BEEF-vdW run on Ba₂BiLuO₆ (C2/m) finished: cell volume per atom = 16 Å3/atom
vdW-DF2 run on AuCo₆In₄Pd (P3m1) finished: magnetic moment = 0.6 μB per atom
PBE0 run on ordered ZnS₀.₂₅Te₀.₇₅ (P4̄3m) (remark: doubtful: the k-points may have missed a band edge, or a crossing of bands) finished: computed bandgap = 2.6 eV
HSEsol run on Nb₅Ni₂ (I4/mmm) finished: computed bandgap = 0.0 eV